First-principles data

r²SCAN predicts that the S-H pair (S_C–Hᵢ) in 4H-SiC (4H polytype, charge +1, on the C site with 4 Si at 1.89 Å) has a Bader atomic charge at a single Si site (distance to defect centre: 0.4 Å) of 2.73 e, a 3-atom average of the C net atomic charge (Bader) at 1.9 Å from the defect center of -2.71 e, a 2-atom average of the Si net atomic charge (Bader) at 3.0 Å from the defect center of 2.74 e, a Bader atomic charge at a single Si site (distance to defect centre: 3.1 Å) of 2.73 e, a 3-atom average of the Si net atomic charge (Bader) at 3.4 Å from the defect center of 2.72 e and a 3-atom average of the C net atomic charge (Bader) at 3.6 Å from the defect center of -2.70 e.
r2SCAN on r2SCAN+rVV10 geometries predicts that a surface Si atom (bonded to 3 Si, and to Mg of the adsorbate; 0.1 Å below the adsorbate-free surface's top heavy atom; one of 2 alike) beside the adsorbed product of the step MgCp2 → Mg(C5H5)* + C5H5* on p(2×2) asymmetric-dimer reconstruction of clean Si(100) (coverage 0.85 per nm²) (remark: the product may have lower forms) has a Q_Bader of Si (ground state) of -0.14 e and an atoms-in-molecules (AIM) charge on Si with the core vacancy present and its charge counted of -1.31 e.